Simulation summary

formula & symmetry & case & method & remark & result & experimental value \\
\hline
SrBeI4 & P21/c & - & r²SCAN+rVV10 & - & bulk modulus K 17 GPa & - \\
CaLaGe3 & Cmcm & (101) surface & DFT-r2SCAN & - & WF 3.50 eV & - \\
PaS4Sc(100) slab & C2/m, No. 12 & - & r²SCAN+rVV10 & - & electron affinity χ from a semilocal functional 5.14 eV; semilocal ionization energy 6.59 eV & - \\
Gd$_3$O(CO$_3$)$_3$(OH) & C2, monoclinic & - & DFT-HSE06 & - & calculated direct gap E$_g$^dir 6.31 eV & - \\
SnSiO$_4$ & I4$_1$md, tetragonal & - & DFT-r2SCAN & - & net magnetic moment μ 0.00 μB/atom & - \\
Al15GeTe8S16 & Cm & (111) surface & r²SCAN+rVV10 & perhaps lowered by a distortion & surface energy 0.67 J/m2 & - \\
MgAl$_2$O$_4$ & Imma, orthorhombic & - & DFT-r2SCAN & - & volumetric mass density 3.64 g cm⁻³; decomposition energy (negative if stable) 39 meV per atom; cohesive energy per atom 6.11 eV per atom & MgAl2O4 (Fd-3m): cohesive energy 6.101 eV per atom; MgAl2O4 (spinel): density 3.6 g/cm³ (polycrystal, true density of electrofused product, pores excluded) \\
TiAu$_{12}$ & Im-3, cubic & (100) face & DFT-r2SCAN & - & WF 5.05 eV & - \\
Sr8Bi12O25 & Pmm2 & - & r²SCANh & - & calculated band gap with SOC 1.61 eV; volumetric mass density 7.33 g cm⁻³; decomposition energy (negative if stable) 15 meV per atom & - \\
SrDy3Si4 & P21/m & element: Si, temperature: 1200, vacancies: 2 & PET-OMat, by classical dynamics & - & Arrhenius barrier E$_{act}$ for Si diffusion at a vacancy fraction of 2% on Si sites, by MD with a universal ML force field 0.44 eV & - \\
LiBiO$_2$(OH)$_2$ & C2/c, monoclinic & (100) face & r²SCAN+D4 & - & valence band maximum below the vacuum level 6.67 eV & - \\
CsCo24Ge26 & Pm & - & DFT-r2SCAN & the magnetic order is undecided & maximum atomic magnetic moment μ$_{max}$ 1.17 μ_B; μ$_{0M}$ 0.04 T; absolute DOS spin polarization at E$_F$ 78 % & - \\
TiNi$_2$Cu & P6$_3$/mmc, hexagonal & (0001) face & the study of adsorption in HSE06+D4 (starting from r²SCAN's structures) & on one of two sides that nearly tie & OH adsorption energy (HSE06+D4) -0.07 eV & - \\
Li$_2$Rh$_2$ZnAl$_2$Si & P-4m2, tetragonal & (101) face & RPBE & - & ΔE_H (RPBE) -0.07 eV & - \\
CoGaAl$_2$O$_6$ & P2/c, monoclinic & - & DFT-r2SCAN & - & net magnetic moment μ 0.00 μB/atom & - \\
BaPbO2 & C2/c & - & DFT-r2SCAN & - & net magnetic moment μ 0.00 μB/atom & - \\
Mg$_3$Ni$_{20}$As$_6$ & Fm-3m, cubic & (111) face & RPBE & - & ΔE_H (RPBE) -0.37 eV; *OH adsorption energy ΔE from RPBE 0.14 eV; H adsorption energy minus OH adsorption energy (RPBE) -0.51 eV & - \\
Ag$_{23}$CdTcSb$_7$O$_{32}$ & C2, monoclinic & - & DFT-r2SCAN & the magnetic order is undecided & net magnetic moment μ 0.05 μB/atom & - \\
defect zinc-blende Si$_3$P$_4$ & - & - & LAK & - & calculated band-gap energy 1.05 eV & - \\
HfPd$_5$Sb$_2$ & I4/mmm, tetragonal & (001) face & DFT-r2SCAN & - & WF 4.57 eV & - \\
Ni5Al6 & Immm & (123) surface, no spin & DFT-r2SCAN & - & surface energy 1.73 J/m2 & - \\
purple plague (AuAl$_2$) & Fm-3m, cubic & - & DFT-r2SCAN & - & volumetric mass density 7.68 g cm⁻³; decomposition energy (negative if stable) -183 meV per atom; cohesive energy per atom 4.02 eV per atom; N(E$_F$) 0.29 per eV per atom & density 7.71 g/cm³ (fcc, X-ray density from lattice constant) \\
CaNb$_2$Ga$_4$ & I4/mmm, tetragonal & - & DFT-r2SCAN & - & volumetric mass density 6.56 g cm⁻³; decomposition energy (negative if stable) 92 meV per atom; cohesive energy per atom 4.16 eV per atom; N(E$_F$) 0.62 per eV per atom & - \\
Mg3CdTe4 & P-43m & (110) surface, against: water & HSE06, as a correction to r²SCAN+rVV10 & - & E$_{vac}$ − E$_{VBM}$ (HSE06) 6.24 eV; E$_{vac}$ − E$_C$ (HSE06) 3.48 eV & - \\
Mg$_{15}$TiV$_4$O$_{20}$ & P-1, triclinic & - & r²SCAN+U & - & atomic volume 9.5 Å^3/atom & - \\
LiBaTeI & P-3m1, trigonal & - & r²SCAN+rVV10 & - & net magnetic moment μ 0.00 μB/atom & - \\
AgCu$_3$O$_4$ & Cmmm, orthorhombic & (100) face & DFT-r2SCAN & - & WF 5.04 eV & - \\
Na$_2$InGaGe$_4$N$_8$ & P-4, tetragonal & - & DFT-HSE06 & - & calculated band gap with SOC 2.76 eV & - \\
CsPaO$_3$ & Pm-3m, cubic & - & DFT-PBEsol & - & bulk modulus K 141 GPa & - \\
Sr & Fm-3m & - & r²SCAN+rVV10 & - & calculated band-gap energy 0.00 eV & band gap 0 eV (fcc, a metal, no gap) \\
Ba4Cu2MgScO5Te2F & P4/nmm & - & HSE06+D3 & - & atomic volume 18.0 Å^3/atom & - \\
Ho$_4$Si$_2$As$_3$ & P-3m1, trigonal & - & DFT-r2SCAN & - & bulk modulus K 88 GPa & - \\